Crystal; System; Method; Remark; Conduction band minimum below the vacuum level [eV]
ordered InTe0.25Se0.25S0.5; 2D sheet; BLYP; doubtful; 4.9
SSeSn; 2D sheet; DFT-PBEsol; doubtful; 5.1
ordered Cd0.5Zn0.5Cl2; 2D sheet, both in-plane lattice constants changed by +1%; DFT-PBE; -; 3.9
ordered InGa0.5Al0.5Se3; 2D sheet, both in-plane lattice constants changed by +1.5%; DFT-HSE06; -; 4.1
GeSb2Te4; 2D sheet, uniaxial strain ε_xx = +4%, x ∥ shortest lattice vector; DFT-PBE; doubtful; 4.6
S5SeTi3; 2D sheet, keeping the Hf3S5Se lattice; optB88-vdW; doubtful; 5.7
OPb; 2D sheet, both in-plane lattice constants changed by +0.5%; PW91; -; 2.1
SnPtS3Se; sheet, +6% uniaxial strain along a shortest lattice vector; DFT-PBE; doubtful; 5.1
ordered Hf0.5Ti0.5Se2; 2D sheet, uniaxial strain of +4% parallel to the shortest primitive vector, no Poisson relaxation; DFT-PBE; -; 5.3
ordered W0.5Mo0.5S2; 2D sheet, uniaxial strain ε_xx = -2%, x ∥ shortest lattice vector; DFT-PBEsol; -; 3.9
ordered W0.5Mo0.5Te2; 2D sheet; rev-vdW-DF2; -; 3.9
Cl2Pb; 2D sheet, uniaxial strain ε_xx = +1%, x ∥ shortest lattice vector; DFT-PBEsol; -; 4.3
Bi2Se2Te; sheet; PBE+D3(BJ); -; 4.8
BiSbN2F2; sheet; DFT-PBEsol; -; 4.5
ordered InTe0.25Se0.625S0.125; 2D sheet; DFT-PBEsol; -; 4.3
ordered SnS1.25Se0.75; 2D sheet, both in-plane lattice constants changed by +4.8%; DFT-r2SCAN; doubtful; 5.4
SSn; 2D sheet, keeping the SnSe lattice; DFT-r2SCAN; -; 3.2
BN; 2D sheet, both in-plane lattice constants changed by +1.5%; DFT-PBE; -; 1.3
InSbSe2Te; 2D sheet, keeping the SbGaSe2Te lattice; DFT-HSE06; doubtful; 3.7
PtS2Se2Zr; 2D sheet; DFT-PBE; doubtful; 4.9
SSeZr; 2D sheet; RPBE; -; 5.1
ordered Mg0.5Cd0.5Cl2; 2D sheet, both in-plane lattice constants changed by +0.75%; revPBE+D3(BJ); -; 3.4
SeTeW; 2D sheet; DFT-r2SCAN; doubtful; 3.9
Bi2Se3; 2D sheet; HSE06@PBE; -; 4.9
GaSSeTl; 2D sheet; DFT-PBE; doubtful; 4.1
PtSe4Sn; 2D sheet; AM05; -; 4.5
SSeTi; 2D sheet, keeping the SnSSe lattice; HSEsol; doubtful; 5.1
Ge2MoCrSe6; sheet; DFT-r2SCAN; not the ground state; 4.9
PtSe2; sheet, +2.4% biaxial strain in its plane; DFT-PBEsol; -; 4.5
S2Zr; 2D sheet, uniaxial ΔL/L_0 = +1.2% along the in-plane direction orthogonal to a shortest lattice vector; DFT (LDA); -; 5.5
ordered PtS0.5Se1.5; 2D sheet, both in-plane lattice constants changed by -2%; DFT (LDA); doubtful; 4.1
ordered GeS0.5Se0.5; 2D sheet, both in-plane lattice constants changed by +2%; DFT-HSE06; -; 3.2